Compound & Space group & Theory & Result \\
\hline
CrCdTlF₆ & #149 & DFT-PBEsol & directionally averaged hole effective mass (harmonic mean) 3.979 m_0; maximum site-projected spin moment 2.800 Bohr magnetons; magnetocrystalline anisotropy K per atom (K > 0 for an easy axis) 0.005 meV/atom; K_u 0.044 MJ/m³; local orbital moment on the most magnetic species -0.040 Bohr magnetons \\
Ni₃Ir₃Ge₂Si₂ & #8 & vdW-DF3-opt1 & density of states within about 0.2 eV of the Fermi energy 0.581 states/eV per atom \\